First-principles data

[PET-OMat-S (machine-learned potential)] CdSnSeTe (space group Pmm2), on the lattice of CdZnSeTe (remark: without LO-TO splitting): top zone-centre optical mode = 223 cm⁻¹
[PBE] Ru3RhAl4 (space group Im-3m, cubic) (remark: without LO-TO splitting): top zone-centre optical mode = 349 cm⁻¹
[MACE-MPA-0 (machine-learned potential)] Cu3In2GaO6 (space group C2/m, monoclinic) (remark: without LO-TO splitting): top zone-centre optical mode = 644 cm⁻¹
[r2SCAN] pyrochlore La2Ti2O7, ε_biax = +1% in the (001) plane (remark: without LO-TO splitting): top zone-centre optical mode = 714 cm⁻¹
[optB88-vdW] Cd2AsCl (space group R3m, rhombohedral) (remark: without LO-TO splitting): top zone-centre optical mode = 205 cm⁻¹
[SevenNet-0 (machine-learned potential)] NaLa2FeO6 (space group R-3, rhombohedral) (remark: without LO-TO splitting): top zone-centre optical mode = 565 cm⁻¹
[SevenNet-0 (machine-learned potential)] Na5LiF6 (space group P-3m1, trigonal) (remark: without LO-TO splitting): top zone-centre optical mode = 446 cm⁻¹
[PBEsol] zinc-blende SnGe (remark: without LO-TO splitting): top zone-centre optical mode = 227 cm⁻¹
[PET-OMat-S (machine-learned potential)] PbCdSSe (space group P4/mmm) (remark: without LO-TO splitting): top zone-centre optical mode = 149 cm⁻¹
[MACE-MPA-0 (machine-learned potential)] TiHf2NbSi4 (space group Pmmm) (remark: without LO-TO splitting): top zone-centre optical mode = 365 cm⁻¹
[MACE-MPA-0 (machine-learned potential)] WSnS4 (space group I-4, tetragonal) (remark: without LO-TO splitting): top zone-centre optical mode = 444 cm⁻¹
[MACE-MPA-0 (machine-learned potential)] InAlO3 (space group I4/mcm, tetragonal) (remark: without LO-TO splitting): top zone-centre optical mode = 818 cm⁻¹